[r²SCAN+rVV10] AgSe2O5 (C2/c): net spin moment = 0.00 μB/atom